Simulation summary

Pt17Zn4Sb2Cl (P4mm, tetragonal), non-spin-polarized by r²SCAN => mean atomic volume 15.6 Å^3/atom
Sc5MnRh6 (Immm) by r²SCAN => formation energy per atom -0.99 eV per atom
(100)-oriented Er4Sb3Se surface (I4/mmm, tetragonal) by r²SCAN => r2SCAN molecular adsorption energy of H2 -0.21 eV
Cs2LiLuCl6 (Fm-3m) by HSE => theoretical electronic band gap 6.77 eV
LiCuAl2S4 (I-4) by DD-r2SCANH with spin-orbit coupling => DD-r²SCANH Eg(min. direct) − Eg(fundamental) 0.00 eV
(101)-oriented Mn5Sn7 surface (I4mm, tetragonal) by r²SCAN => surface energy γ 0.71 J m⁻²
RhSnS (P21/c) by G₀W₀@r2SCAN (with r2SCAN's spin-orbit coupling added) => theoretical lowest direct energy gap at the G0W0 level including spin–orbit interaction 0.81 eV, theoretical energy of the minimum direct gap above Eg in G₀W₀ with SO coupling 0.23 eV
ordered CdSe0.8S0.2 (Cmc21, orthorhombic) by G₀W₀@r2SCAN (with r2SCAN's spin-orbit coupling added) => theoretical lowest direct energy gap at the G0W0 level including spin–orbit interaction 1.81 eV, theoretical energy of the minimum direct gap above Eg in G₀W₀ with SO coupling 0.00 eV
ordered CdSnSb1.5P0.5 (C2, monoclinic) by the study of doping limits (r2SCAN+rVV10, against HSE06's band edges) => n-type Fermi-level limit below EC -0.36 eV, EF − EV at the p-type doping limit -0.13 eV
(11-3)-oriented LaPt2Al3 surface (C2/m, monoclinic) by the study of adsorption in HSE06+D4 (starting from r2SCAN's structures) => hydrogen adsorption energy E_ads at the HSE06-D4 level -0.71 eV, HSE06-D4 adsorption energy of CO -1.45 eV, E_ads(H) − E_ads(CO) (HSE06+D4) 0.74 eV
(100)-oriented Sr2Cu2ThS5 surface (C2/m, monoclinic) by r²SCAN => surface energy γ 0.51 J m⁻²
La3ZnO6 (Cmc21, orthorhombic) by HSE => theoretical minimum direct band gap 0.85 eV